Computed values

rev-vdW-DF2 run on reaction Rh(C2H4)(acac)* → Rh(acac)* + C2H4* on Rh(100), acac: acetylacetonate finished: length of the breaking Rh-C bond in the transition state = 3.06 Å, absolute value of the transition-state imaginary frequency, frozen slab = 35 cm⁻¹, net QTAIM charge on the adsorbate in the transition state = -0.43 e, change in forward activation energy on including zero-point energy = -0.06 eV